DFT results

crystal & theory & remark & migration barrier of the pair of substitutional Ru and a vacancy on Rh sites (along [1-10]) [eV] \\
\hline
Ru diffusion along the Σ11 symmetric tilt grain boundary of fcc Rh with boundary plane (113) and tilt axis [1$\bar{1}$0] & r²SCAN & this method missed its lab check & 1.02 \\